Computed values

With r2SCAN meta-GGA, we obtain for the Ga2Tb4O9 (1 0 1) surface (P21/c, #14) (another cut) an E_surf of 0.9 J/m². With r2SCAN meta-GGA, we obtain for the NbAgO3 (2 1 0) surface (Pmc21, #26) an E_surf of 0.7 J/m².